Calculated properties

r²SCAN predicts that Pd14PtTe (Amm2, #38) has an electrons per atom (filled shells, Te 5p) of 3.6 and a band centre from the Fermi level (filled shells, Te 5p) of -5.89 eV.
r²SCAN predicts that LaY2Si6 (P6/mmm, #191) has an electrons per atom (filled shells, La 5d) of 2.4, a band centre from the Fermi level (filled shells, La 5d) of -3.01 eV, an electrons per atom (filled shells, La 4f) of 0.2, a band centre from the Fermi level (filled shells, La 4f) of -1.34 eV, an electrons per atom (filled shells, Y 4d) of 2.2 and a band centre from the Fermi level (filled shells, Y 4d) of -2.77 eV.